Calculated properties

| formula | space group | system | theory | remark | result |
|---|---|---|---|---|---|
| substitutional N_O at the 180° domain boundary on (100) in tetragonal PbTiO3 | - | biaxially clamped to SrTiO3 along a and b, defect charge state -1, located at (0, 0.5, 0.5) of the paraelectric parent cell, periodic wall area 65 Å² per defect, wall moved without bending | HSE06 on r²SCAN+rVV10 geometries | not checked against measurements; may not be converged with the cell's length | clean-wall barrier for an equal wall area 0.402 eV |
| zinc-blende Ge0.5Si0.5 | F-43m, No. 216 | nickel-on-germanium substitution, ordered cell, neutral defect density 1e20 cm⁻³ | PBEsol (partly with r²SCAN force constants) + T-matrix and Boltzmann transport | the same calculation in r2SCAN missed its lab check; rough, as its electronic state depends on the k-points; the real, disordered material conducts heat much less well; the force constants are rough | relative reduction in κ_ph (300 K) 77 %; additional thermal resistivity at 300 K 30 m K/kW |